{"formula": "NaPbB5O9", "sg": "#14", "case": "oxygen vacancy, Wyck. 4e, frac. coords [0.43, 0.63, 0.73]", "xc": "HSE06", "remark": "further charges may be stable", "ε(+2/0) − Ev [eV]": 3.39, "Ec − ε(+2/0) [eV]": 2.56}
{"formula": "zinc-blende InP", "sg": "F-43m", "case": "Si on In's site next to a vacancy of P", "xc": "HSE06", "ε(+3/+2) − Ev [eV]": 0.05, "Ec − ε(+3/+2) [eV]": 1.30, "ε(+2/+1) − Ev [eV]": 0.69, "Ec − ε(+2/+1) [eV]": 0.66, "ε(+1/0) − Ev [eV]": 0.77, "Ec − ε(+1/0) [eV]": 0.58}